Within PBEsol, Si: the Si(001) surface with 1 Cl, 2 F and 1 H added, structure ef3617 is found to have an energy from the start of -2.77 eV.